sodium thallide (Cmcm), r2SCAN-relaxed structure, c < b < a | LAK + Boltzmann transport with a constant mean free path (remark: the same calculation in r2SCAN missed its lab check; so anisotropic that a polycrystal's value can lie far from the mean) | Hall carrier density at 295 K from the absolute value of the average Hall coefficient 12.4 ×10²² cm⁻³ | μ_H(295 K) per nm of mean free path 0.299 cm2/V·s
solid Cu(C8H15N2)2 (C8H15N2 has SMILES CC[N-]C(C)=CC(C)=NC), P-1 phase, molecular solid, 4 formula units in each primitive cell | PBE0-D4//rev-vdW-DF2 (remark: the same calculation in rev-vdW-DF2 missed its lab check on differences between like compounds) | static sublimation energy without vibrational contributions 114.7 kJ mol⁻¹ | enthalpy of sublimation at 298 K, estimated as the static sublimation energy minus 2RT 109.7 kJ mol⁻¹ | D4 dispersion contribution to the static sublimation energy 130.5 kJ mol⁻¹
zinc oxide, Cr_Zn defect, charge +2, spin 1, about C3v symmetry, nucleus: Zn with 4 O at 1.93 to 2.13 Å, 3.27 Å from the atom with the most spin, mean of 3 alike | PBEsol on HSE06 geometries (remark: the isotropic part lacks core polarization) | isotropic hyperfine coupling constant of ⁶⁷Zn 3.49 MHz | ⁶⁷Zn dipolar hyperfine coupling T (A∥ = a_iso + 2T) 0.32 MHz
solid Ru(C11H17)(C7H5F6) (C11H17 has SMILES CCc1c(C)c(C)[c-](C)c1C, C7H5F6 has SMILES C=C(C=C([CH2-])C(F)(F)F)C(F)(F)F), molecular solid, SG P21, 2 f.u./primitive cell | rev-vdW-DF2 (remark: this method missed its lab check on differences between like compounds; this functional's sublimation energies depend on the pseudopotentials) | static sublimation energy without vibrational contributions 111.9 kJ mol⁻¹ | enthalpy of sublimation at 298 K, estimated as the static sublimation energy minus 2RT 106.9 kJ mol⁻¹ | cohesive energy of the crystal relative to unrelaxed molecules 119.6 kJ mol⁻¹ | molecular relaxation energy (gas-phase minimum minus isolated molecule at its crystal geometry) -7.8 kJ mol⁻¹
Y,Ge-codoped m-Hf0.5Zr0.5O2 (P21/c), 6.25% Y and 3.12% Ge per cation site, compensating V_O on 1.56% of O sites, fully relaxed Zr15Hf14Y2GeO63 supercell, one special quasi-random structure | r2SCAN+rVV10 | lattice angle β 99.4 degrees | volume per cation 35.02 Å³
amorphous SiO2 with 4.1 OH/nm², tris(acetylacetonato)ruthenium adsorbed on a full inhibitor layer of acetic acid (bound by AcOH + OH* → C2H3O2* + H2O; 3.4 per nm²), less one molecule per cell,, surface cell area 1.45 nm², p = 10 Pa | transition-state theory on optB88-vdW//r2SCAN+rVV10 (remark: not checked against measurements; crowded by its periodic images; one patch of a glass that a learned potential made; the slab has a lower form; with estimated vibrations) | base-10 logarithm of the equilibrium fractional coverage of the intact adsorbate at 250 °C, without reactions -0.9
isolated neutral Ge–Pb atom pair, classical trajectories on the repulsive branch of the lowest potential curve found, at the stated c.m. energy | scalar-relativistic LDA (remark: not checked against measurements) | transport cross section at 100 eV 4.82 Å² | transport cross section at 300 eV 3.18 Å² | transport cross section at 1000 eV 1.83 Å² | transport cross section at 3000 eV 1.01 Å²
chlorine incorporated in place of oxygen in an amorphous In-Zn-O network (In-to-Zn ratio of 1 to 1), charge -1, as a chloride ion, with two electrons trapped near it, with Cl bonded to Zn at 2.34 Å, In at 2.57 Å, In at 2.87 Å | r2SCAN meta-GGA (remark: a learned potential made the glass; in a larger cell the conduction band may take its electrons) | highest harmonic wavenumber of the defect with the host atoms frozen 239 cm⁻¹ | Bader charge of that Cl -0.67 e